When gaseous SiMe(CF3)⁻ (doublet, anion of: methyl(trifluoromethyl)silicon) is calculated with ωB97X-D3(BJ), the q_Hirshfeld(Si) is -0.33 e, the Hirshfeld charge on the CH₃ ligand is -0.27 e, the sum of Hirshfeld atomic charges over the CF3 group is -0.41 e, the Hirshfeld spin population on the Si atom is 0.80, the Hirshfeld-partitioned spin population of the methyl fragment is 0.09 and the spin population on CF₃ (Hirshfeld) is 0.11.
We ran ωB97X-D3(BJ) on gaseous SiH2Br2⁺ (doublet, cation of: dibromosilane) and found that its q_Hirshfeld(Si) is 0.47 e, its Hirshfeld charge per H atom is 0.00 e, its Hirshfeld charge per Br atom is 0.26 e, its Hirshfeld spin population on the Si atom is 0.01, its per-atom H Hirshfeld spin population is 0.00 and its per-atom Br Hirshfeld spin population is 0.50.
We ran ωB97X-D3(BJ) on gaseous SiMe2(OH)2⁺ (doublet, cation of: dihydroxydimethylsilane) and found that its q_Hirshfeld(Si) is 0.63 e, its min. Hirshfeld charge per Me ligand is 0.11 e, its max. Hirshfeld charge on one Me ligand is 0.32 e, its Hirshfeld (stockholder) charge on each hydroxo group is -0.04 e, its Hirshfeld spin population on the Si atom is 0.14 and its lowest Hirshfeld ligand spin population ρs(CH3) is 0.10.
When gaseous SiCl3(dmp)⁺ (doublet, cation of: trichloro(3-dimethylaminopropyl)silane) is calculated with ωB97X-D3(BJ), the q_Hirshfeld(Si) is 0.36 e, the lowest Hirshfeld partial charge on any Cl atom is -0.09 e, the most positive Hirshfeld charge on a single Cl atom is -0.05 e, the Hirshfeld charge on the 3-dimethylaminopropyl ligand is 0.86 e, the Hirshfeld spin population on the Si atom is 0.00 and the minimum stockholder (Hirshfeld) spin population at an individual Cl atom is 0.00.
When gaseous SiCl(OMe)3⁻ (doublet, anion of: chlorotrimethoxysilane) is calculated with ωB97X-D3(BJ) (remark: the ion is at best metastable), the q_Hirshfeld(Si) is 0.31 e, the q_Hirshfeld(Cl) is -0.45 e, the lowest Hirshfeld charge on a single methoxo ligand is -0.31 e, the highest charge on one methoxido ligand from Hirshfeld population analysis is -0.28 e, the Hirshfeld spin population on the Si atom is 0.60 and the Hirshfeld spin population on the Cl atom is 0.20.
When gaseous SiH(OEt)2⁺ (singlet, cation of: diethoxohydridosilicon) is calculated with ωB97X-D3(BJ), the q_Hirshfeld(Si) is 0.79 e, the net Hirshfeld charge on the single-atom hydrogen ligand of the central silicon is 0.03 e and the Hirshfeld charge on each ethoxo ligand is 0.10 e.
We ran ωB97X-D3(BJ) on gaseous Si(OMe)3(OAc) (name: (acetato)trimethoxysilane) and found that its q_Hirshfeld(Si) is 0.57 e, its Hirshfeld fragment charge of each methoxido ligand is -0.13 e and its Hirshfeld charge on the acetato ligand is -0.17 e.
We ran ωB97X-D3(BJ) on gaseous SiHFBrI⁻ (doublet, anion of: bromofluoroiodosilane) and found that its q_Hirshfeld(Si) is 0.13 e, its q_Hirshfeld(H) is -0.11 e, its q_Hirshfeld(F) is -0.25 e, its q_Hirshfeld(Br) is -0.36 e, its q_Hirshfeld(I) is -0.42 e and its Hirshfeld spin population on the Si atom is 0.51.
We ran ωB97X-D3(BJ) on gaseous SiH3(iBu)⁺ (doublet, cation of: isobutylsilane) and found that its q_Hirshfeld(Si) is 0.50 e, its Hirshfeld charge of each terminal hydrogen attached directly to the central silicon is -0.02 e, its Hirshfeld charge on the isobutyl ligand is 0.57 e, its Hirshfeld spin population on the Si atom is 0.23, its Hirshfeld spin on each terminal H bound directly to the central Si is 0.02 and its Hirshfeld spin population on the isobutyl ligand is 0.72.
We ran ωB97X-D3(BJ) on gaseous SiHMe2Cl⁻ (doublet, anion of: chlorodimethylsilane) (remark: the ion is at best metastable) and found that its q_Hirshfeld(Si) is 0.10 e, its net Hirshfeld charge on the single-atom hydrogen ligand of the central silicon is -0.15 e, its Hirshfeld fragment charge per coordinated methyl group is -0.21 e, its q_Hirshfeld(Cl) is -0.55 e, its Hirshfeld spin population on the Si atom is 0.64 and its Hirshfeld spin density on the terminal H of the central Si atom is 0.10.
We ran ωB97X-D3(BJ) on gaseous SiMe2(NCO) (name: (isocyanato)dimethylsilicon) and found that its q_Hirshfeld(Si) is 0.36 e, its Hirshfeld fragment charge per coordinated methyl group is -0.07 e, its Hirshfeld charge on the isocyanato ligand is -0.23 e, its Hirshfeld spin population on the Si atom is 0.71, its spin population (Hirshfeld) of each Me ligand is 0.09 and its Hirshfeld spin population on the isocyanato ligand is 0.10.
We ran ωB97X-D3(BJ) on gaseous SiF2(NHtBu) (name: (tert-butylamido)difluorosilicon) and found that its q_Hirshfeld(Si) is 0.42 e, its Hirshfeld charge per F atom is -0.20 e, its Hirshfeld charge on the tert-butylamido ligand is -0.01 e, its Hirshfeld spin population on the Si atom is 0.71, its per-atom F Hirshfeld spin population is 0.07 and its Hirshfeld spin population on the tert-butylamido ligand is 0.16.
We ran ωB97X-D3(BJ) on gaseous SiH2(iBu)⁺ (singlet, cation of: dihydrido(isobutyl)silicon) and found that its q_Hirshfeld(Si) is 0.58 e, its Hirshfeld charge of each terminal hydrogen attached directly to the central silicon is 0.00 e and its Hirshfeld charge on the isobutyl ligand is 0.42 e.
When gaseous Si(OtBu)3⁻ (singlet, anion of: tris(tert-butoxo)silicon) is calculated with ωB97X-D3(BJ), the q_Hirshfeld(Si) is 0.07 e, the least positive Hirshfeld charge on one tert-butoxo ligand is -0.37 e and the most positive Hirshfeld charge on one tert-butoxo ligand is -0.35 e.
When gaseous SiFClBr2⁻ (doublet, anion of: dibromochlorofluorosilane) is calculated with ωB97X-D3(BJ), the q_Hirshfeld(Si) is 0.18 e, the q_Hirshfeld(F) is -0.24 e, the q_Hirshfeld(Cl) is -0.23 e, the Hirshfeld charge per Br atom is -0.35 e, the Hirshfeld spin population on the Si atom is 0.48 and the Hirshfeld spin population on the F atom is 0.02.
When gaseous Si(vinyl)F3⁺ (doublet, cation of: trifluoro(vinyl)silane) is calculated with ωB97X-D3(BJ), the q_Hirshfeld(Si) is 0.72 e, the sum of Hirshfeld atomic charges over the vinyl group is 0.67 e, the Hirshfeld charge per F atom is -0.13 e, the Hirshfeld spin population on the Si atom is 0.06, the vinyl Hirshfeld spin population is 0.92 and the per-atom F Hirshfeld spin population is 0.02.
When gaseous SiH2(PH3)⁻ (doublet, anion of: dihydrido(phosphine)silicon) is calculated with ωB97X-D3(BJ), the q_Hirshfeld(Si) is -0.41 e, the Hirshfeld charge of each terminal hydrogen attached directly to the central silicon is -0.16 e, the net Hirshfeld charge of the phosphine fragment is -0.27 e, the Hirshfeld spin population on the Si atom is 0.58, the Hirshfeld spin on each terminal H bound directly to the central Si is 0.02 and the Hirshfeld spin population (Nα − Nβ) of the phosphine moiety is 0.38.
We ran ωB97X-D3(BJ) on gaseous SiFCl2 (name: dichlorofluorosilyl radical) and found that its q_Hirshfeld(Si) is 0.37 e, its q_Hirshfeld(F) is -0.19 e, its Hirshfeld charge per Cl atom is -0.09 e, its Hirshfeld spin population on the Si atom is 0.70, its Hirshfeld spin population on the F atom is 0.06 and its per-atom Cl Hirshfeld spin population is 0.12.
When gaseous SiCl3(NH2) (name: aminotrichlorosilane) is calculated with ωB97X-D3(BJ), the q_Hirshfeld(Si) is 0.38 e, the lowest Hirshfeld partial charge on any Cl atom is -0.12 e, the most positive Hirshfeld charge on a single Cl atom is -0.10 e and the net Hirshfeld charge on the amido (NH2) group is -0.05 e.
We ran ωB97X-D3(BJ) on gaseous SiO(OH)⁺ (singlet, cation of: hydroxooxosilicon) and found that its q_Hirshfeld(Si) is 1.14 e, its net Hirshfeld charge on the single-atom oxygen ligand of the central silicon is -0.26 e and its Hirshfeld charge on the hydroxyl group is 0.12 e.
We ran ωB97X-D3(BJ) on gaseous SiF2(NiPr2)⁺ (singlet, cation of: (diisopropylamido)difluorosilicon) and found that its q_Hirshfeld(Si) is 0.70 e, its Hirshfeld charge per F atom is -0.13 e and its Hirshfeld charge on the diisopropylamido ligand is 0.56 e.
When gaseous SiMe2(NMe2)⁻ (singlet, anion of: (dimethylamido)dimethylsilicon) is calculated with ωB97X-D3(BJ), the q_Hirshfeld(Si) is -0.10 e, the Hirshfeld fragment charge per coordinated methyl group is -0.27 e and the sum of Hirshfeld atomic charges in the dimethylamido ligand is -0.36 e.
We ran ωB97X-D3(BJ) on gaseous Si(allyl)Cl3 (name: (allyl)trichlorosilane) and found that its q_Hirshfeld(Si) is 0.36 e, its total Hirshfeld charge of the allyl fragment is -0.06 e and its Hirshfeld charge per Cl atom is -0.10 e.
When gaseous SiMe(OH)2 (name: dihydroxo(methyl)silicon) is calculated with ωB97X-D3(BJ), the q_Hirshfeld(Si) is 0.36 e, the Hirshfeld charge on the CH₃ ligand is -0.07 e, the least positive Hirshfeld partial charge on a hydroxide ligand is -0.15 e, the maximum Hirshfeld group charge q(OH) of an individual hydroxo ligand is -0.14 e, the Hirshfeld spin population on the Si atom is 0.70 and the Hirshfeld-partitioned spin population of the methyl fragment is 0.12.